Calculated properties

Experimentally, unstrained AlAs (F-43m) has a smallest direct gap of 3.0 eV (approximate). RS-DDH gives wurtzite AlAs [P63mc] (-1.2% uniaxial strain along [0001]) a calculated minimum direct energy gap of 2.342 eV.
rVV10 gives HfSn2S6 [R-3] a calculated minimum direct energy gap of 0.704 eV.
HSE12 predicts that antiperovskite Sr3SnO [Pm-3m] (+1.6% uniaxial strain along [001]) has a calculated minimum direct energy gap of 0.316 eV, an elastic strain energy of 2.042 meV/atom and a uniaxial stress (+ tensile, − compressive) of 1.540 GPa.
GW (G0W0@r2SCAN) gives GaGeIO6 [P312] (on the lattice of GaPbIO6) a calculated minimum direct energy gap of 3.860 eV.
M06-HF gives Ba2ZnO3 [Immm] a calculated minimum direct energy gap of 8.215 eV.
RS-DDH predicts that half-Heusler TiPtGe (-1.6% biaxial strain in the (001) plane) has a calculated minimum direct energy gap of 2.157 eV.
HSE06+D3 predicts that MgI2 (magnesium iodide) [R-3m] has a calculated minimum direct energy gap of 4.768 eV.
PBEsol gives NiPtO3 [R-3] a calculated minimum direct energy gap of 0.978 eV.
HSE06 predicts that Cu2MgSiSe2Te2 [Fmm2] has a calculated minimum direct energy gap of 1.510 eV.
PBE0 gives ordered Ba0.8Ca0.2Te [I4/mmm] (+2.4% biaxial strain in the (110) plane) a calculated minimum direct energy gap of 2.993 eV, an elastic strain energy of 10.99 meV/atom and a direction-averaged in-plane stress σ_ip (positive for tension) of 1.647 GPa.
rVV10 predicts that N2SeS2O2 [C2/c] (at 1.5 GPa) has a calculated minimum direct energy gap of 1.210 eV.
HSE06 gives Li4CdN2 [R-3m] a calculated minimum direct energy gap of 2.431 eV.
PBEsol0 gives BaSr4N2Te2 [C2/m] a calculated minimum direct energy gap of 2.245 eV, a G_VRH of 17.32 GPa, a VRH Young's modulus of 44.23 GPa, a ν (Hill average) of 0.277, a longitudinal acoustic velocity (polycrystalline average) of 3.473 km/s and an aggregate shear-wave velocity V_S of 1.930 km/s.
Experimentally, unstrained Mg3N2 (anti-bixbyite, Ia-3) has a band gap of 2.8 eV. revPBE0 gives Mg3N2 (magnesium nitride) [P6_3/mmc] (+3% biaxial strain in the (0001) plane, other dimensions held) a calculated minimum direct energy gap of 2.936 eV.
PBE0 gives K2AgCuTe2 [P-6m2] a calculated minimum direct energy gap of 2.024 eV.
DD-RSH-CAM predicts that Be2Cd2STe3 [P-4m2] (on the lattice of Be2Zn2STe3) has a calculated minimum direct energy gap of 2.067 eV.
In the lab, unstrained MgSe (zinc blende, F-43m) shows a band gap of 4.05 eV (300 K). HSE06 gives B4 magnesium selenide (+1.5% uniaxial strain along [11-20], other dimensions held) a calculated minimum direct energy gap of 3.568 eV.
HSE06 gives CsNbCl6 (cesium hexachloroniobate(V)) [R-3] (at 2 GPa) a calculated minimum direct energy gap of 3.480 eV.
PBEsol gives NaAgCdGeSe4 [I-4] (-0.5% uniaxial strain along [100]) a calculated minimum direct energy gap of 0.745 eV.
M06 predicts that ordered Ba0.5Sr0.5Te [P4/mmm] (+1% uniaxial strain along [001]) has a calculated minimum direct energy gap of 3.056 eV.
HSE06 predicts that GeSiS2Se2 [C2] has a calculated minimum direct energy gap of 2.915 eV.
WC gives LiZnP [F-43m] a calculated minimum direct energy gap of 1.476 eV.
HSE06 gives K2Na4BiAs [Pmm2] a calculated minimum direct energy gap of 0.289 eV, a G_VRH of 8.64 GPa, a VRH Young's modulus of 21.49 GPa, a ν (Hill average) of 0.244, a longitudinal acoustic velocity (polycrystalline average) of 2.997 km/s and an aggregate shear-wave velocity V_S of 1.743 km/s.
PBEsol gives BaMo2O4 [Imma] a calculated minimum direct energy gap of 0.346 eV.
HSE06 predicts that Hg2InAlBr4 [P1] (on the lattice of Hg2InAlCl4) has a calculated minimum direct energy gap of 1.235 eV.
HSE06+D3 predicts that H5NCl2 [Imm2] (at 8 GPa) has a calculated minimum direct energy gap of 7.759 eV.
LDA predicts that GeS2 [I-42d] (-1.5% biaxial strain in the (001) plane) (remark: doubtful: it relaxed to a cell whose proportions differ from the given one's by over 8%) has a calculated minimum direct energy gap of 2.545 eV.
r2SCAN predicts that InGaAl2N4 [R3m] (-3.6% biaxial strain in the (0001) plane) has a calculated minimum direct energy gap of 1.173 eV.
HSE06 predicts that Be4Se3O [P-43m] has a calculated minimum direct energy gap of 2.578 eV.
Experiment gives LiNbO3 (R3c) a smallest direct gap of 3.9 eV (single crystal, 298 K, direct transition). DD-r2SCANH gives ilmenite-type LiNbO3 [R-3] a calculated minimum direct energy gap of 6.503 eV.
B3LYP+SOC predicts that CsLiGeF6 [P312] (on the lattice of RbLiGeF6) has a calculated minimum direct energy gap of 8.602 eV.
evGW@r2SCAN predicts that CrVO4-type aluminium phosphate has a calculated minimum direct energy gap of 9.392 eV.